At the PET-OMat-S (machine-learned potential) level, Ruddlesden–Popper Ba3Hf2S7 (I4/mmm) shows a single-crystal elastic constant C44 of 25.62 GPa, a Hill-averaged Poisson ratio of 0.275, a polycrystalline P-wave velocity of 4.541 km/s, a transverse acoustic velocity vT in polycrystalline form of 2.529 km/s and an elastic Debye temperature θD of 280.4 K.
According to MACE-MPA-0 (machine-learned potential), tetragonal ordered TiZn0.75Hg0.25 (I4/mmm) has a single-crystal elastic constant C44 of 99.74 GPa and a Hill-averaged Poisson ratio of 0.307.
According to MACE-MPA-0 (machine-learned potential), BaIrNiGa (R3m) has a single-crystal elastic constant C44 of 4.48 GPa and a Hill-averaged Poisson ratio of 0.391.
According to MACE-MPA-0 (machine-learned potential), Mg3IrAu2 (P4/mmm) has a single-crystal elastic constant C44 of 58.43 GPa, a Hill-averaged Poisson ratio of 0.333, a polycrystalline P-wave velocity of 3.614 km/s, a transverse acoustic velocity vT in polycrystalline form of 1.810 km/s and an elastic Debye temperature θD of 235.7 K.
At the PET-OMAD-S (machine-learned potential) level, tetragonal ordered WGe0.5Si1.5 (P4/mmm) shows a single-crystal elastic constant C44 of 160.5 GPa, a Hill-averaged Poisson ratio of 0.192, a polycrystalline P-wave velocity of 6.337 km/s, a transverse acoustic velocity vT in polycrystalline form of 3.912 km/s and an elastic Debye temperature θD of 536.1 K.
According to PET-MAD-S 1.6 (machine-learned potential), rhombohedral Cl6CsInKLu (R3) has a single-crystal elastic constant C44 of 5.84 GPa, a Hill-averaged Poisson ratio of 0.344, a polycrystalline P-wave velocity of 2.626 km/s, a transverse acoustic velocity vT in polycrystalline form of 1.282 km/s and an elastic Debye temperature θD of 133.1 K.
At the PET-OMat-S (machine-learned potential) level, tetragonal AsGd2N (P4/mmm) shows a single-crystal elastic constant C44 of 42.78 GPa, a Hill-averaged Poisson ratio of 0.230, a polycrystalline P-wave velocity of 4.581 km/s, a transverse acoustic velocity vT in polycrystalline form of 2.713 km/s and an elastic Debye temperature θD of 324.4 K.
According to PET-OMAD-S (machine-learned potential), tetragonal HfP2Ru2Zr (P-4m2) has a single-crystal elastic constant C44 of 22.93 GPa, a Hill-averaged Poisson ratio of 0.432, a polycrystalline P-wave velocity of 4.687 km/s, a transverse acoustic velocity vT in polycrystalline form of 1.621 km/s and an elastic Debye temperature θD of 212.5 K.
According to PET-OMat-S (machine-learned potential), hexagonal LuZr3 (P-6m2) has a single-crystal elastic constant C44 of 36.93 GPa, a Hill-averaged Poisson ratio of 0.267, a polycrystalline P-wave velocity of 4.151 km/s, a transverse acoustic velocity vT in polycrystalline form of 2.341 km/s and an elastic Debye temperature θD of 266.6 K.
According to DFT-PBEsol, tetragonal Cd2HgS2Te (I-4m2) has a single-crystal elastic constant C44 of 21.17 GPa, a Hill-averaged Poisson ratio of 0.369, a polycrystalline P-wave velocity of 3.460 km/s, a transverse acoustic velocity vT in polycrystalline form of 1.576 km/s and an elastic Debye temperature θD of 174.3 K.
According to PET-OMAD-S (machine-learned potential), tetragonal Be4CdTe5 (I-4m2) has a single-crystal elastic constant C44 of 37.80 GPa, a Hill-averaged Poisson ratio of 0.265, a polycrystalline P-wave velocity of 4.207 km/s, a transverse acoustic velocity vT in polycrystalline form of 2.381 km/s and an elastic Debye temperature θD of 272.3 K.
At the PET-OMat-S (machine-learned potential) level, tetragonal ordered CuS0.5Te0.5 (P-4m2) shows a single-crystal elastic constant C44 of 23.21 GPa, a Hill-averaged Poisson ratio of 0.408, a polycrystalline P-wave velocity of 3.981 km/s, a transverse acoustic velocity vT in polycrystalline form of 1.568 km/s and an elastic Debye temperature θD of 191.5 K.
According to MACE-MPA-0 (machine-learned potential), tetragonal C5NNb3V3 (P4/mmm) has a single-crystal elastic constant C44 of 119.9 GPa, a Hill-averaged Poisson ratio of 0.269, a polycrystalline P-wave velocity of 8.537 km/s, a transverse acoustic velocity vT in polycrystalline form of 4.802 km/s and an elastic Debye temperature θD of 731.6 K.
According to PET-OMAD-S (machine-learned potential), rhombohedral As4B2In5Sb3 (R3m) has a single-crystal elastic constant C44 of 19.05 GPa, a Hill-averaged Poisson ratio of 0.342, a theoretical Vickers hardness (Hv, empirical model) of 2.997 GPa, a polycrystalline P-wave velocity of 3.796 km/s, a transverse acoustic velocity vT in polycrystalline form of 1.862 km/s and an elastic Debye temperature θD of 209.8 K.
According to PET-MAD-S 1.6 (machine-learned potential), tetragonal GeInPt5 (P4/mmm) has a single-crystal elastic constant C44 of 64.75 GPa, a Hill-averaged Poisson ratio of 0.337, a polycrystalline P-wave velocity of 3.869 km/s, a transverse acoustic velocity vT in polycrystalline form of 1.920 km/s and an elastic Debye temperature θD of 252.7 K.
According to PET-OMat-S+D3(BJ) (machine-learned potential), rhombohedral potassium azide (R-3m) has a single-crystal elastic constant C44 of 0.68 GPa, a Hill-averaged Poisson ratio of 0.428, a polycrystalline P-wave velocity of 3.685 km/s, a transverse acoustic velocity vT in polycrystalline form of 1.309 km/s and an elastic Debye temperature θD of 162.3 K.